Relaxed structures from a DFT study of interstitial Cu at the P core of the 90° Shockley partial in InP (F-43m)

They can include metastable forms and reference structures, such as a clean host or a free molecule. Learned potentials proposed many of the starting structures, and made any amorphous part.

The defect in the dipole's cell (CuIn288P288, charge -2, net moment 1 μB), relaxed in r2SCAN:
577
Lattice="20.4103 -20.5032 0.021 22.9027 20.5032 -0.0398 0 0 16.707" pbc="T T T"
P 21.233 -17.519 0.021
In 23.624 -16.652 0.018
In 18.685 -13.248 0.01
P 11.41 -10.698 0.017
P 18.667 -10.686 0.006
P 21.126 -7.271 0.002
In 8.955 -6.376 0.013
In 23.536 -6.402 -0.002
In 30.696 -6.444 0.003
P 30.764 -3.903 0.008
P 8.858 -3.819 0.015
P 23.665 -3.846 -0.002
In 3.984 -2.983 0.011
In 18.92 -2.995 -0.005
In 1.191 0.436 0.049
In 8.195 0.406 0.035
P 36.858 2.921 -0.014
P 22.058 2.988 -0.013
P 29.3 2.984 -0.001
In 17.376 3.898 -0.011
In 24.478 3.86 -0.011
P 17.442 6.44 -0.009
P 24.594 6.419 -0.012
P 31.855 6.354 0.021
In 34.291 7.21 -0.015
In 19.831 7.288 -0.018
In 27.015 7.269 -0.005
P 19.841 9.837 -0.019
P 27.05 9.831 -0.014
In 15.043 10.639 0.006
In 22.239 10.691 -0.021
In 29.473 10.679 -0.004
P 15.008 13.179 0.042
P 22.193 13.244 -0.024
P 29.443 13.244 -0.021
In 17.386 14.053 -0.026
In 24.596 14.1 -0.027
P 24.479 16.654 -0.032
In 19.637 17.504 -0.031
In 33.152 -3.062 0.14
P 3.598 -0.441 0.086
In 31.796 3.766 0.064
In 14.538 0.593 0.194
P 33.684 -0.592 0.483
In 12.054 0.596 1.466
P 35.973 -0.522 1.815
P 12.752 -3.729 1.929
In 12.671 -6.31 2.029
P 29.896 -0.48 2.024
P 11.423 3.039 2.014
In 6.761 3.902 2.035
In 13.785 3.943 2.043
In 9.069 7.291 2.027
P 20.856 16.641 2.049
In 23.238 17.51 2.049
P 17.62 -17.517 2.093
In 20.025 -16.654 2.103
P 19.909 -14.098 2.095
P 27.087 -14.055 2.067
In 15.009 -13.292 2.102
In 22.314 -13.243 2.093
P 15.028 -10.706 2.093
P 22.281 -10.686 2.088
P 29.453 -10.673 2.07
In 31.867 -9.887 2.075
In 10.214 -9.782 2.109
In 17.452 -9.838 2.096
In 24.681 -9.82 2.087
P 31.856 -7.356 2.073
P 17.508 -7.269 2.1
P 24.713 -7.267 2.084
P 10.233 -7.191 2.099
In 19.933 -6.413 2.093
In 27.115 -6.417 2.079
P 20.078 -3.854 2.101
P 27.204 -3.865 2.072
P 5.238 -3.818 2.111
In 22.501 -2.974 2.087
In 29.602 -3.024 2.068
In 36.515 -3.003 2.054
In 7.659 -2.919 2.144
In 15.275 -2.937 2.058
P 15.895 -0.449 2.114
P 22.853 -0.428 2.094
In 18.265 0.419 2.104
In 40.878 0.434 2.052
In 25.268 0.463 2.071
P 4.401 2.978 2.08
P 18.5 2.975 2.077
P 25.667 3.003 2.085
In 35.519 3.663 2.078
In 28.123 3.847 2.099
In 20.891 3.854 2.081
P 35.494 6.283 2.065
P 21.001 6.412 2.074
P 28.222 6.413 2.089
P 13.839 6.476 2.072
In 30.667 7.233 2.117
In 16.246 7.263 2.078
In 23.402 7.28 2.077
P 16.249 9.804 2.085
P 23.437 9.839 2.072
P 30.701 9.818 2.086
In 18.636 10.669 2.072
In 25.847 10.7 2.074
P 18.591 13.217 2.063
P 25.818 13.261 2.067
In 20.974 14.09 2.06
In 28.235 14.125 2.072
P 22.881 20.057 2.053
In 34.232 -6.489 2.164
In 4.819 0.435 2.154
P 32.999 2.84 2.172
P 34.178 -3.958 2.277
P 7.268 -0.378 2.261
In 32.295 0.326 2.402
P 12.319 -0.425 3.853
In 37.214 0.392 3.916
P 30.631 -4.072 4.132
P 37.707 -3.883 4.138
In 11.648 -2.891 4.089
P 39.688 -0.438 4.112
In 28.796 0.421 4.094
P 36.863 2.945 4.144
P 14.917 2.97 4.117
P 7.879 3.106 4.145
In 39.279 3.828 4.136
In 10.268 3.944 4.114
P 10.259 6.484 4.117
P 22.18 13.237 4.15
In 17.393 14.073 4.146
P 24.452 16.651 4.143
In 19.652 17.523 4.128
P 21.229 -17.52 4.189
In 23.627 -16.661 4.188
P 16.277 -14.11 4.182
P 23.506 -14.106 4.181
In 18.692 -13.252 4.182
In 25.9 -13.248 4.172
P 11.417 -10.697 4.191
P 18.674 -10.691 4.179
P 25.853 -10.698 4.172
In 28.252 -9.868 4.163
In 13.828 -9.784 4.171
In 21.086 -9.833 4.177
P 21.134 -7.275 4.175
P 28.246 -7.33 4.166
P 13.856 -7.196 4.151
In 30.661 -6.588 4.162
In 16.304 -6.375 4.184
In 23.54 -6.403 4.17
In 9.037 -6.249 4.192
P 16.419 -3.811 4.193
P 23.672 -3.848 4.17
P 9.076 -3.641 4.201
In 3.95 -2.987 4.186
In 18.884 -2.974 4.184
In 26.078 -2.981 4.159
P 3.553 -0.444 4.183
P 19.313 -0.439 4.248
P 26.399 -0.434 4.164
In 1.142 0.431 4.171
In 14.713 0.396 4.193
In 21.728 0.442 4.207
P 29.333 2.948 4.186
P 22.063 2.991 4.173
In 17.307 3.823 4.156
In 24.479 3.87 4.17
P 31.872 6.325 4.213
P 17.409 6.38 4.162
P 24.603 6.431 4.166
In 34.302 7.212 4.154
In 12.657 7.294 4.161
In 19.801 7.252 4.161
In 27.023 7.295 4.169
P 12.645 9.829 4.162
P 19.829 9.806 4.156
P 27.076 9.862 4.161
In 15.054 10.623 4.174
In 22.222 10.681 4.158
In 29.502 10.733 4.164
P 15.033 13.156 4.196
P 29.514 13.314 4.153
In 24.579 14.097 4.151
In 31.849 3.728 4.267
In 32.934 -3.127 4.358
In 8.382 0.592 4.386
P 32.242 -0.64 4.953
In 10.859 0.591 5.657
P 30.218 -0.631 5.946
P 36.228 -0.475 6.082
In 29.596 -3.119 6.21
In 36.515 -3.026 6.214
In 40.854 0.432 6.21
P 11.434 3.041 6.178
In 13.822 3.862 6.221
In 28.122 3.86 6.243
P 13.834 6.417 6.234
P 35.555 6.389 6.249
In 16.233 7.239 6.249
In 9.068 7.283 6.218
P 23.431 9.832 6.245
In 18.634 10.659 6.24
In 25.841 10.689 6.246
P 18.595 13.209 6.226
P 25.807 13.247 6.236
In 20.974 14.097 6.235
In 28.222 14.105 6.234
P 20.852 16.653 6.222
In 23.236 17.524 6.23
P 22.888 20.075 6.232
P 17.607 -17.517 6.275
In 20.019 -16.661 6.276
P 19.904 -14.102 6.274
P 27.084 -14.063 6.274
In 15.066 -13.235 6.268
In 22.311 -13.249 6.271
P 15.05 -10.665 6.257
P 22.277 -10.69 6.268
P 29.451 -10.677 6.255
In 31.857 -9.87 6.275
In 10.22 -9.786 6.28
In 17.475 -9.821 6.265
In 24.677 -9.824 6.257
P 17.526 -7.261 6.258
P 24.707 -7.271 6.261
P 31.845 -7.334 6.278
P 10.234 -7.194 6.279
In 34.246 -6.533 6.298
In 19.95 -6.408 6.263
In 27.113 -6.439 6.257
In 12.671 -6.311 6.264
P 20.097 -3.853 6.259
P 27.193 -3.887 6.252
P 5.215 -3.845 6.261
P 12.741 -3.726 6.271
In 22.521 -2.978 6.263
In 7.625 -2.926 6.264
In 15.243 -2.919 6.305
P 7.012 -0.436 6.311
P 22.914 -0.436 6.273
In 4.648 0.427 6.297
In 18.096 0.43 6.325
In 25.315 0.465 6.267
P 4.386 2.984 6.262
P 18.47 2.973 6.256
P 25.674 3.009 6.258
In 20.873 3.844 6.255
In 35.643 3.821 6.255
In 6.759 3.892 6.259
P 20.991 6.404 6.252
P 28.225 6.422 6.256
In 23.393 7.273 6.25
In 30.664 7.259 6.272
P 16.249 9.782 6.254
P 30.699 9.836 6.254
P 34.202 -4 6.354
P 15.639 -0.381 6.424
P 33.223 2.916 6.354
In 33.883 0.415 6.59
P 10.583 -0.441 8.028
In 29.098 0.439 8.198
In 37.314 0.39 8.223
In 25.896 -13.197 8.347
P 25.87 -10.65 8.348
In 28.274 -9.815 8.341
P 28.294 -7.267 8.349
P 13.894 -7.238 8.329
P 30.747 -3.887 8.343
P 37.702 -3.922 8.293
P 16.483 -3.847 8.348
In 26.111 -2.96 8.344
In 11.274 -2.91 8.261
P 39.73 -0.451 8.33
P 26.611 -0.428 8.261
P 36.883 2.933 8.343
P 7.933 2.982 8.325
P 22.058 2.991 8.344
P 29.392 2.983 8.296
P 14.996 3.106 8.335
In 39.291 3.848 8.331
In 10.292 3.898 8.277
In 17.37 3.903 8.347
In 24.477 3.865 8.342
P 10.252 6.444 8.3
P 17.437 6.444 8.345
P 24.592 6.423 8.342
In 12.653 7.258 8.321
In 19.826 7.29 8.339
In 27.014 7.269 8.345
P 12.643 9.798 8.334
P 19.839 9.838 8.334
P 27.05 9.831 8.338
In 15.051 10.6 8.342
In 22.235 10.696 8.333
In 29.471 10.684 8.344
P 22.192 13.249 8.322
P 29.443 13.247 8.33
In 17.395 14.036 8.312
In 24.594 14.106 8.325
P 24.477 16.66 8.312
In 19.644 17.496 8.314
P 21.229 -17.517 8.366
In 23.622 -16.653 8.367
P 16.279 -14.093 8.365
P 23.514 -14.094 8.36
In 18.698 -13.24 8.365
P 11.421 -10.689 8.376
P 18.675 -10.678 8.36
In 13.841 -9.811 8.354
In 21.09 -9.823 8.357
P 21.138 -7.263 8.357
In 8.956 -6.375 8.368
In 16.334 -6.401 8.352
In 23.549 -6.395 8.353
In 30.698 -6.442 8.363
P 8.859 -3.819 8.369
P 23.696 -3.835 8.351
In 3.983 -2.98 8.36
In 18.929 -2.989 8.357
P 19.355 -0.455 8.353
P 3.585 -0.44 8.426
In 1.173 0.435 8.363
In 8.196 0.406 8.386
In 21.762 0.441 8.353
In 31.885 3.786 8.389
P 31.881 6.367 8.354
In 34.318 7.221 8.353
P 15.025 13.134 8.357
In 33.161 -3.153 8.502
In 14.532 0.595 8.553
P 33.853 -0.691 8.931
In 12.049 0.596 9.823
P 35.809 -0.627 10.05
P 12.753 -3.728 10.284
P 27.083 -14.055 10.421
In 22.324 -13.234 10.448
P 15.035 -10.696 10.449
P 22.29 -10.677 10.444
P 29.442 -10.675 10.428
In 31.849 -9.882 10.439
In 17.46 -9.829 10.45
In 24.69 -9.809 10.442
P 24.726 -7.256 10.44
P 31.83 -7.349 10.449
In 19.946 -6.405 10.448
In 27.127 -6.4 10.437
In 12.672 -6.308 10.384
P 27.239 -3.846 10.434
In 36.494 -3.11 10.375
In 22.535 -2.964 10.441
In 29.647 -3.008 10.446
In 15.276 -2.935 10.413
P 29.976 -0.461 10.385
P 22.96 -0.425 10.426
In 25.422 0.439 10.385
In 40.931 0.48 10.365
P 4.398 2.979 10.43
P 11.419 3.04 10.369
P 18.499 2.981 10.433
P 25.697 2.993 10.412
In 35.551 3.638 10.445
In 28.153 3.818 10.411
In 6.759 3.902 10.388
In 13.781 3.943 10.399
In 20.89 3.86 10.436
P 35.515 6.268 10.433
P 20.998 6.417 10.43
P 28.236 6.392 10.419
P 13.838 6.476 10.428
In 30.67 7.243 10.447
In 9.065 7.289 10.383
In 16.244 7.263 10.435
In 23.4 7.283 10.431
P 16.246 9.803 10.442
P 23.435 9.842 10.424
P 30.702 9.825 10.429
In 18.633 10.668 10.424
In 25.846 10.699 10.426
P 18.59 13.216 10.412
P 25.817 13.26 10.419
In 20.976 14.082 10.411
In 28.233 14.124 10.424
P 20.862 16.635 10.393
In 23.244 17.51 10.397
P 22.907 20.062 10.395
P 17.632 -17.489 10.457
In 20.044 -16.64 10.456
P 19.918 -14.086 10.452
In 15.02 -13.281 10.454
In 10.218 -9.78 10.466
P 17.518 -7.261 10.454
P 10.234 -7.189 10.454
In 34.246 -6.616 10.49
P 5.236 -3.818 10.461
P 20.105 -3.844 10.453
In 7.657 -2.918 10.496
P 15.894 -0.447 10.468
In 4.816 0.435 10.495
In 18.263 0.424 10.46
P 33.014 2.901 10.518
P 34.2 -4.115 10.575
P 7.264 -0.377 10.609
In 32.35 0.405 10.653
P 12.316 -0.425 12.209
Cu 35.372 -0.446 12.228
In 11.645 -2.891 12.443
P 21.236 -17.514 12.546
In 23.635 -16.654 12.543
P 16.289 -14.073 12.544
P 23.514 -14.098 12.536
In 18.709 -13.232 12.541
In 25.907 -13.235 12.527
P 11.42 -10.702 12.545
P 18.683 -10.676 12.535
P 25.864 -10.682 12.528
In 13.828 -9.784 12.528
In 21.096 -9.822 12.533
In 28.26 -9.838 12.522
P 21.147 -7.265 12.53
P 28.262 -7.295 12.528
P 13.859 -7.197 12.506
In 30.664 -6.493 12.54
In 16.307 -6.375 12.537
In 23.554 -6.39 12.529
In 9.034 -6.248 12.545
P 30.673 -3.962 12.549
P 37.71 -3.884 12.482
P 16.426 -3.81 12.543
P 23.705 -3.836 12.527
In 3.951 -2.991 12.538
In 18.893 -2.971 12.53
In 26.119 -2.964 12.535
P 39.908 -0.46 12.485
P 3.569 -0.445 12.532
P 26.507 -0.423 12.52
In 1.167 0.441 12.514
In 14.71 0.398 12.545
In 21.768 0.436 12.522
P 14.918 2.97 12.471
P 22.077 2.988 12.513
P 29.327 2.982 12.53
P 36.911 2.96 12.547
P 7.877 3.106 12.498
In 17.306 3.83 12.512
In 10.265 3.944 12.469
In 24.499 3.857 12.506
In 39.315 3.884 12.512
P 17.406 6.388 12.523
P 24.611 6.421 12.509
P 10.258 6.485 12.471
In 34.306 7.205 12.515
In 12.655 7.296 12.515
In 19.799 7.257 12.518
In 27.034 7.278 12.506
P 12.645 9.832 12.514
P 19.824 9.812 12.513
P 27.079 9.85 12.506
In 15.058 10.617 12.542
In 22.221 10.68 12.512
In 29.502 10.727 12.515
P 22.177 13.236 12.505
P 29.512 13.31 12.505
In 17.394 14.068 12.497
In 24.579 14.093 12.503
P 24.452 16.648 12.494
In 19.668 17.47 12.49
P 9.072 -3.641 12.553
In 33.054 -3.168 12.64
P 19.341 -0.438 12.584
In 28.946 0.436 12.555
In 31.809 3.789 12.611
P 31.863 6.368 12.55
P 15.035 13.146 12.57
P 33.236 -0.671 12.713
In 8.377 0.591 12.738
In 37.638 0.512 12.797
In 10.855 0.591 14.011
P 36.053 -0.517 14.484
P 11.433 3.041 14.531
P 17.623 -17.521 14.638
In 20.032 -16.653 14.638
P 19.912 -14.095 14.632
P 27.086 -14.06 14.628
In 15.018 -13.276 14.632
In 22.319 -13.241 14.626
P 15.033 -10.695 14.612
P 22.287 -10.681 14.623
P 29.453 -10.671 14.608
In 31.857 -9.854 14.622
In 10.217 -9.786 14.63
In 17.458 -9.837 14.621
In 24.686 -9.807 14.613
P 17.519 -7.273 14.611
P 24.725 -7.252 14.619
P 31.85 -7.321 14.626
P 10.232 -7.194 14.63
In 19.943 -6.414 14.615
In 27.129 -6.393 14.619
In 12.67 -6.312 14.617
P 20.093 -3.859 14.607
P 5.214 -3.849 14.616
P 27.25 -3.84 14.629
P 12.741 -3.726 14.623
In 22.517 -2.981 14.607
In 29.652 -2.959 14.643
In 36.565 -3.003 14.587
In 7.623 -2.927 14.618
P 22.91 -0.441 14.607
In 40.978 0.438 14.631
In 25.314 0.458 14.587
P 4.388 2.985 14.618
P 18.478 2.972 14.603
P 25.67 3.004 14.606
In 35.535 3.692 14.633
In 20.884 3.84 14.598
In 6.76 3.893 14.614
In 13.822 3.862 14.574
In 28.115 3.862 14.612
P 35.508 6.303 14.604
P 13.836 6.417 14.585
P 20.997 6.401 14.601
P 28.221 6.425 14.608
In 16.232 7.249 14.612
In 9.069 7.288 14.571
In 23.402 7.265 14.597
In 30.659 7.257 14.634
P 16.245 9.794 14.63
P 23.434 9.826 14.596
P 30.697 9.836 14.61
In 18.631 10.669 14.599
In 25.845 10.681 14.595
P 18.587 13.219 14.59
P 25.807 13.241 14.588
In 20.975 14.087 14.598
In 28.222 14.101 14.588
P 20.859 16.641 14.594
In 23.245 17.512 14.59
P 22.974 20.07 14.599
In 34.248 -6.502 14.671
P 34.23 -3.985 14.728
In 15.244 -2.919 14.654
P 7.011 -0.437 14.667
P 30.102 -0.438 14.655
In 4.647 0.428 14.655
In 18.107 0.427 14.66
P 33.035 2.883 14.697
P 15.647 -0.381 14.77
In 32.659 0.312 14.959
P 10.582 -0.441 16.382
In 37.298 0.377 16.548
In 11.274 -2.91 16.614
In 28.832 0.45 16.639
In 10.294 3.899 16.63
P 16.268 -14.105 16.718
P 23.516 -14.094 16.715
In 25.897 -13.196 16.701
P 25.871 -10.65 16.702
In 13.832 -9.821 16.705
In 21.082 -9.829 16.709
In 28.275 -9.815 16.694
P 28.293 -7.269 16.702
P 13.889 -7.247 16.681
In 16.327 -6.408 16.703
P 16.476 -3.854 16.699
P 37.696 -3.912 16.688
In 26.071 -2.966 16.694
P 19.343 -0.461 16.695
P 26.414 -0.422 16.694
P 39.744 -0.446 16.661
In 21.744 0.44 16.683
P 7.935 2.982 16.679
P 15 3.105 16.686
In 39.267 3.835 16.682
P 10.256 6.446 16.651
In 12.657 7.26 16.67
P 12.648 9.799 16.675
